NiCoFeMn [P3m1, no. 156] | PBEsol | average volume per atom: 10 Å³ per atom
Sn2Si5CGe6 [P1], neutral Ge vacancy (site 2 of 6), 28-atom cell, from the pure elements | PBEsol | E_f: 1.2 eV